First-principles data

SrCdAsI [R-3m] by LDA (VWN) → harmonic mean of the directional hole effective masses 0.253 m_e
Na2CaPbBr6 [R3] by LDA (remark: doubtful) → harmonic mean of the directional hole effective masses 2.076 m_e
Rb2Na2HfS4 [C222] by PBEsol → harmonic mean of the directional hole effective masses 1.675 m_e
HgAl2Se2 [R-3m] by mBEEF → harmonic mean of the directional hole effective masses 0.960 m_e
Ga5Sb3Te3 [Pmm2] by r2SCAN → harmonic mean of the directional hole effective masses 0.349 m_e
BeCdHg3Te5 [P1] by PBEsol (remark: doubtful: the gap is so narrow that the bands may be inverted) → harmonic mean of the directional hole effective masses 0.071 m_e
RbKPdBr3Cl [Pm] by vdW-DF2 (remark: doubtful) → harmonic mean of the directional hole effective masses 3.403 m_e
PbMgSnTe3 [Imm2] by MVS (remark: doubtful) → harmonic mean of the directional hole effective masses 0.254 m_e